- SrSeBr (P2$_1$/c), gap: HSE06, wavelength: 589, thickness: 500: an independent-particle absorption spectrum (r2SCAN, shifted to HSE06's gap) calculated energy of the absorption threshold above the fundamental gap 0.44 eV, variation of the optical absorption onset with polarisation 0.89 eV, absorption coefficient at 589 nm 0.00 per μm, photovoltaic efficiency limit for an absorber thickness of 500 nm 6.7 %, refractive index at 589 nm 2.57, birefringence Δn at 589 nm 0.891